First-principles data

| Formula | Symmetry | Case | Theory | Remark | ΔEf [eV atom⁻¹] | observed |
|---|---|---|---|---|---|---|
| Sc6As2S | C2/m | - | HSE06 | doubtful: it includes the strain energy of another functional's geometry | -1.2 | - |
| chalcopyrite CdGeAs2 | I-42d | - | WC | doubtful: it includes the strain energy of another functional's geometry | 0.0 | formation enthalpy -64.8 kJ/mol |
| LaAuS2 | C2/m | - | r2SCAN | - | -1.6 | - |
| FeGa | R-3m | - | HSE06 | - | -0.1 | - |
| Rb2AuBr4 | P4/mmm | - | r2SCAN | - | -1.3 | - |
| Ca2MgInO | P4/mmm | - | HSE06 | doubtful: it includes the strain energy of another functional's geometry | -1.3 | - |
| Sc4In2O | I4/mmm | - | SevenNet-0 (machine-learned potential) | doubtful: it relaxed to a cell whose proportions differ from the given one's by over 8% | -1.2 | - |
| Y2PtSi | P2_1/m | - | PET-OMAD-S (machine-learned potential) | - | -1.1 | - |
| ZrWGe | Pnma | - | HSE06 | doubtful: it includes the strain energy of another functional's geometry | -0.6 | - |
| CrIr2Rh | Ama2 | - | LDA | doubtful: it includes the strain energy of another functional's geometry | -0.2 | - |
| MgMo2Si2 | P4/mbm | - | r2SCAN | - | -0.3 | - |
| Fe6Co4PdNi | P4mm | - | HSE06 | doubtful: the cell isn't fully relaxed | -0.4 | - |
| MgSc4Zr | P4/mmm | - | PBEsol | - | 0.0 | - |
| La2Zr2GeO9 | C2/m | - | HSE06 | doubtful: it includes the strain energy of another functional's geometry | -3.2 | - |
| YAlO2S | P4mm | - | HSE06 | doubtful: it includes the strain energy of another functional's geometry | -3.0 | - |
| Cu4ZnCdSi2S4Se4 | P1 | - | PET-MAD-S 1.6+D3(BJ) (machine-learned potential) | - | -0.6 | - |
| Ru2CoAg | P3m1 | - | MACE-MPA-0 (machine-learned potential) | - | 0.3 | - |
| Ba3Nb2TiO9 | P-3m1 | - | r2SCAN | - | -3.3 | - |
| CuZnBi | Cmcm | two-dimensional crystal, 1L nanosheet | HSE06+D3(BJ) | doubtful: it includes the strain energy of another functional's geometry | 0.1 | - |
| Ba2NF | R-3m | - | LDA | doubtful: it includes the strain energy of another functional's geometry | -2.2 | - |
| NbWMoSe6 | Cm | - | r2SCAN+D3(BJ) | - | -0.8 | - |
| Ba3SrCa4Bi4S2 | Amm2 | - | PET-OMAD-S (machine-learned potential) | - | -1.3 | - |
| La2Cr2CSi2 | I4/mmm | - | HSE06 | doubtful: it includes the strain energy of another functional's geometry | -0.2 | - |
| K2AuIBr4 | C2/m | - | mBEEF | doubtful: it includes the strain energy of another functional's geometry | -1.1 | - |